{"compound": "Ru (0001), bare", "system": "reaction HfCpCl3 → Hf(C5H5)Cl2* + Cl* (HfCpCl3 = trichloro(cyclopentadienyl)hafnium) at a full inhibitor layer of (dimethylamino)trimethylsilane (bound by SiMe3(NMe2) → SiC5H14N* + ½ H2; 1.9 per nm²), less one molecule per cell,, A = 1.57 nm² per cell", "method": "r²SCAN+rVV10", "remark": "an unconfirmed saddle", "transition-state Hf–Cl distance (reacting atoms) [angstrom]": 3.16, "transition-state Hf–Ru distance (reacting atoms) [angstrom]": 2.63, "transition-state Cl–Ru distance (reacting atoms) [angstrom]": 2.47}
{"compound": "W (110), bare", "system": "reaction HfCl4 → HfCl3* + Cl* at a full inhibitor layer of pyrrole (bound by pyrrole → C4H4N* + ½ H2; 4.7 per nm²), A = 1.48 nm² per cell", "method": "r²SCAN+rVV10", "transition-state Hf–Cl distance (reacting atoms) [angstrom]": 3.11, "transition-state Cl–W distance (reacting atoms) [angstrom]": 2.46}
{"compound": "Cu (111), bare", "system": "reaction HfCl4 → HfCl3* + Cl* at a full inhibitor layer of pyrrole (bound by pyrrole → C4H4N* + ½ H2; 4.0 per nm²), A = 1.48 nm² per cell", "method": "r²SCAN+rVV10", "remark": "an unconfirmed saddle; the inhibitors move aside, over an unknown barrier", "transition-state Hf–Cl distance (reacting atoms) [angstrom]": 3.50, "transition-state Cl–Cu distance (reacting atoms) [angstrom]": 2.31}